Compound	Case	Theory	Remark	O 1s binding energy shift without final-state effects, relative to the O average in the defect-free film [eV]	Change in the atom's initial-state O 1s binding energy on introducing the defect [eV]
non-crystalline In–Ga–Zn oxide with [In]:[Ga]:[Zn] = 3:2:1	O atom (bonded to 1 In and 2 Ga; to 2 In and 2 Ga without the defect; 1.53 Å from the defect) at interstitial H (charge -1; as a hydroxyl; nearest metals Ga at 2.3 Å, In at 2.3 Å, In at 2.6 Å, In at 2.9 Å and Ga at 2.9 Å)	DFT-r2SCAN	not checked against measurements; a learned potential made the glass; it may ionize in a larger cell; metals trap two of the electrons, and in HSE06 such forms are almost never as stable as charge +1; without the cell's charged background, about 0.2 eV higher per unit of positive charge; with the core hole its sign may differ	0.00	-0.34